First-principles data

- Ge3SiC4 (Cm): HSE12 calculated minimum direct band gap 0.673 eV
- Al7Ni (Fm-3m), Si_Al (next to 12 Al), substituted fraction x = 1/28: MS-PBEl density of electronic states g(E) within roughly 0.4 eV on either side of the Fermi level 0.404 states/eV per atom
- Co4WTi5 (P4/mmm), (101) surface, 11.8 Å thick layer: PET-OMat-S (machine-learned potential) E_surf 2.44 J m⁻²
- MoN (P31c), Pt_Mo (site 1 of 2), substituted fraction x = 1/24: r²SCAN+SOC density of electronic states g(E) within roughly 0.4 eV on either side of the Fermi level 0.357 states/eV per atom